Calculations on NaAgReCl6 (space group P-31c, #163) with r²SCAN+rVV10 shifted to the HSE06 gap yield an index of refraction at 589 nm for light polarized perpendicular to the c-axis of 2.11 and a refractive index for 589 nm light polarised parallel to the c-axis of 2.13.
Calculations on TlHgSbS3 (space group P21/m, #11) with r²SCAN+rVV10 shifted to the HSE06 gap yield a refractive index at 589 nm for light polarized at 29° to a of 3.37, a n(589 nm) at 28° from c of 3.87 and a refractive index at 589 nm for light polarized along b of 4.57.
With r²SCAN shifted to the HSE06 gap, we obtain for AgIn(SeO4)2 (space group R-3, #148) an index of refraction at 589 nm for light polarized perpendicular to the c-axis of 1.85 and a refractive index for 589 nm light polarised parallel to the c-axis of 1.87.
With r²SCAN+rVV10 shifted to the HSE06 gap, we obtain for C14H15N5O (space group P-1, #2) a n(589 nm) at 33° from c of 1.62, a refractive index at 589 nm for light polarized at 25° to a of 1.96 and a n (λ = 589 nm, E at 17° to b) of 3.31.
With r²SCAN shifted to the HSE06 gap + spin-orbit coupling, we obtain for Cs2Li2PbBr6 (space group C2/m, #12) a refractive index at 589 nm for light polarized at 9° to a of 1.84, a refractive index at 589 nm for light polarized along b of 1.85 and a n(589 nm) nearly ⊥ ab of 1.90.
Calculations on W3Te4Se2 (space group P-6m2, #187) with r²SCAN shifted to the HSE06 gap + spin-orbit coupling yield an index of refraction at 589 nm for light polarized perpendicular to the c-axis of 4.42 and a refractive index for 589 nm light polarised parallel to the c-axis of 3.52.
Calculations on K6GaAs3 (space group P21/m) with r²SCAN+rVV10 shifted to the HSE06 gap yield a refractive index at 589 nm for light polarized along b of 2.62, a n(589 nm) at 37° from c of 3.10 and a refractive index at 589 nm for light polarized at 48° to a of 3.19.
Calculations on BiSiF7 (space group P21, #4) with r²SCAN shifted to the HSE06 gap + spin-orbit coupling yield a refractive index at 589 nm for light polarized along b of 1.58, a refractive index at 589 nm for light polarized at 34° to a of 1.59 and a n(589 nm) at 45° from c of 1.60.
Calculations on C30H22Fe2N4O4 (space group P-1, #2) with r²SCAN+rVV10 shifted to the HSE06 gap yield a refractive index at 589 nm for light polarized at 50° to a of 1.69, a n(589 nm) at 24° from c of 1.84 and a n (λ = 589 nm, E at 17° to b) of 1.95.
With r²SCAN+rVV10 shifted to the HSE06 gap, we obtain for Ba3SnTe4 (space group P4/mmm, #123) an index of refraction at 589 nm for light polarized perpendicular to the c-axis of 2.44 and a refractive index for 589 nm light polarised parallel to the c-axis of 3.14.
Calculations on LaBePuN3 (space group P-1) with r²SCAN shifted to the HSE06 gap yield a refractive index at 589 nm for light polarized at 34° to a of 2.88, a n (λ = 589 nm, E at 28° to b) of 3.49 and a n(589 nm) at 43° from c of 3.57.
With r²SCAN+U shifted to the HSE06 gap, we obtain for Mg2Cr2O7 (space group C2/m, #12) a refractive index at 589 nm for light polarized at 19° to a of 0.00, a n(589 nm) at 30° from c of 2.24 and a refractive index at 589 nm for light polarized along b of 2.31.
With r²SCAN shifted to the HSE06 gap, we obtain for LaBN2 (space group R-3c, #167) an index of refraction at 589 nm for light polarized perpendicular to the c-axis of 2.54 and a refractive index for 589 nm light polarised parallel to the c-axis of 2.40.
Calculations on LiY2AgSe4 (space group P2/m, #10) with r²SCAN shifted to the HSE06 gap yield a n(589 nm) for E ⊥ bc of 2.67, a refractive index for 589 nm light polarised parallel to the c-axis of 2.81 and a refractive index at 589 nm for light polarized along b of 2.81.
Calculations on K2NaMoO4 (space group I-4) with r²SCAN+U shifted to the HSE06 gap yield an index of refraction at 589 nm for light polarized perpendicular to the c-axis of 1.88 and a refractive index for 589 nm light polarised parallel to the c-axis of 1.80.
With r²SCAN shifted to the HSE06 gap, we obtain for Cs2SiH6 (space group P-3m1) an index of refraction at 589 nm for light polarized perpendicular to the c-axis of 1.88 and a refractive index for 589 nm light polarised parallel to the c-axis of 1.82.
With r²SCAN+rVV10 shifted to the HSE06 gap, we obtain for K2ZnSiTe4 (space group I-42m, #121) an index of refraction at 589 nm for light polarized perpendicular to the c-axis of 2.73 and a refractive index for 589 nm light polarised parallel to the c-axis of 3.09.
Calculations on Mg3ZnV8O16 (space group C2, #5) with r²SCAN+U shifted to the HSE06 gap yield a refractive index for 589 nm light polarised parallel to the c-axis of 2.15, a refractive index along the a axis at 589 nm of 2.16 and a refractive index at 589 nm for light polarized along b of 2.31.
Calculations on C16H22Cl6F2N2Sn (space group P-1) with r²SCAN+rVV10 shifted to the HSE06 gap yield a n (λ = 589 nm, E at 48° to b) of 1.64, a refractive index at 589 nm for light polarized at 37° to a of 1.81 and a n(589 nm) at 38° from c of 1.83.
Calculations on YCuSnSeS2 (space group Cmcm, #63) with r²SCAN shifted to the HSE06 gap yield a refractive index along the a axis at 589 nm of 3.64, a refractive index at 589 nm for light polarized along b of 3.52 and a refractive index for 589 nm light polarised parallel to the c-axis of 3.21.
Calculations on BiFe(AsO4)2 (space group I-4m2, #119) with r²SCAN+U shifted to the HSE06 gap yield an index of refraction at 589 nm for light polarized perpendicular to the c-axis of 2.23 and a refractive index for 589 nm light polarised parallel to the c-axis of 2.36.
With r²SCAN+rVV10 shifted to the HSE06 gap, we obtain for CsScSiS4 (space group P21/m) a n(589 nm) at 34° from c of 2.25, a refractive index at 589 nm for light polarized along b of 2.29 and a refractive index at 589 nm for light polarized at 14° to a of 2.37.
With r²SCAN+rVV10 shifted to the HSE06 gap, we obtain for AgSb2F12 (space group P-1, #2) a n(589 nm) at 38° from c of 1.49, a refractive index at 589 nm for light polarized at 35° to a of 1.58 and a n (λ = 589 nm, E at 44° to b) of 1.60.
With r²SCAN shifted to the HSE06 gap, we obtain for BaTa(PO4)2 (space group C2/m, #12) a n(589 nm) at 34° from c of 1.72, a refractive index at 589 nm for light polarized at 41° to a of 1.77 and a n (λ = 589 nm, E at 11° to b) of 1.80.
Calculations on Na2ZnSn2S6 (space group Fdd2, #43) with r²SCAN+rVV10 shifted to the HSE06 gap yield a refractive index along the a axis at 589 nm of 2.33, a refractive index at 589 nm for light polarized along b of 2.30 and a refractive index for 589 nm light polarised parallel to the c-axis of 2.29.
With r²SCAN+rVV10 shifted to the HSE06 gap, we obtain for Rb3CePu2Se6 (space group C2/m) a n(589 nm) nearly ⊥ ab of 2.10, a refractive index at 589 nm for light polarized at 4° to a of 2.31 and a refractive index at 589 nm for light polarized along b of 2.35.
With r²SCAN+rVV10 shifted to the HSE06 gap, we obtain for C20H16Cu2N4O21V8 (space group P-1, #2) a refractive index at 589 nm for light polarized at 27° to a of 1.89, a n(589 nm) at 48° from c of 2.33 and a n(589 nm) at 53° from c of 2.79.
Calculations on C15H9NO3 (space group P-1, #2) with r²SCAN+rVV10 shifted to the HSE06 gap yield a refractive index at 589 nm for light polarized at 3° to a of 1.58, a n (λ = 589 nm, E at 11° to b) of 2.16 and a n(589 nm) at 35° from c of 2.40.
Calculations on PaOBr (space group C2/m) with r²SCAN+rVV10 shifted to the HSE06 gap yield a n(589 nm) nearly ⊥ ab of 1.62, a n (λ = 589 nm, E at 31° to b) of 2.46 and a refractive index at 589 nm for light polarized at 30° to a of 3.94.
With r²SCAN+rVV10 shifted to the HSE06 gap, we obtain for Ba3CeTh2P6 (space group C2/m, #12) a refractive index at 589 nm for light polarized along b of 2.92, a refractive index at 589 nm for light polarized at 6° to a of 2.97 and a n(589 nm) nearly ⊥ ab of 2.97.
Calculations on La2CoGeO6 (space group P21/c, #14) with r²SCAN+U shifted to the HSE06 gap yield a RI (λ = 589 nm, ⊥ ab plane) of 2.10, a n (λ = 589 nm, E at 3° to b) of 2.11 and a refractive index at 589 nm for light polarized at 4° to a of 2.13.
Calculations on Sc2Se3 (space group P21/m, #11) with r²SCAN+rVV10 shifted to the HSE06 gap yield a n(589 nm) at 37° from c of 3.05, a refractive index at 589 nm for light polarized at 49° to a of 3.31 and a refractive index at 589 nm for light polarized along b of 3.34.